Computed values

Task: estimate the DFT-r2SCAN result for Ga6NPAs4 (space group Pm).
Answer: mean radius of the first coordination shell around the gallium site 2.340 Å

Q: What does DFT-r2SCAN give for CdGa2SiO6 (space group R3) (remark: doubtful: the result may have an error that comes from the set-up or the analysis)?
A: The mean radius of the first coordination shell around the gallium site is 2.007 Å.

Task: estimate the DFT-r2SCAN result for SbGa3N4 (space group Cm).
Answer: mean radius of the first coordination shell around the gallium site 1.896 Å